Calculated properties

| Formula | Symmetry | Case | Functional | Remark | Result |
|---|---|---|---|---|---|
| ScHf2Ti6N9 (11-22) | P-31m | slab: large | RPBE | - | adsorption energy of atomic hydrogen at the GGA-RPBE level -0.24 eV |
| Sc8ThGe2S8 (10-1) | C2 | - | r2SCAN | - | γ_surf 0.7 J m⁻² |
| AuAlTe2 | I-42d | - | HSE06 | - | V/N 30 A^3/atom |
| Mg3W2O10 | P-1 | - | r²SCAN+U | the magnetic order is undecided | net spin moment 0.1 μB/atom |
| Li4HfZrO6 | C2 | - | HSE06 | - | calculated smallest direct band-gap energy Eg,dir 5.83 eV; calculated band gap including spin-orbit coupling 5.79 eV; mass density 5.42 g/cc; energy above the lowest-energy combination of other phases 7 meV/atom |
| Heusler Rh2MnSn (110) | Fm-3m | - | r2SCAN | - | work function 4.6 eV |
| LiY2CuSe4 | P21/c | - | r2SCAN | - | net spin moment 0.0 μB/atom |
| TaNi2Be | P63/mmc | - | PBEsol | - | rigidity modulus 74 GPa; Young's modulus E 200 GPa |